First-principles data

Compound  Space group  System  Method  Remark  Isotropic hyperfine coupling constant of ¹⁷⁷Hf [MHz]  ¹⁷⁷Hf anisotropic hyperfine parameter b (A∥ = a + 2b) [MHz]
monoclinic hafnium oxide  P2₁/c, No. 14  Mo interstitial, charge -3, spin 1/2, about C1 symmetry, nucleus: Hf with 7 O at 2.10 to 2.28 Å and 1 Mo at 2.55 Å, 2.55 Å from the atom with the most spin  hybrid DFT (HSE06)  hardly checked against measurements for such a metal; this charge is never the stable one; the orbital term is left out, and may be large; the isotropic part lacks core polarization  41.0  6.29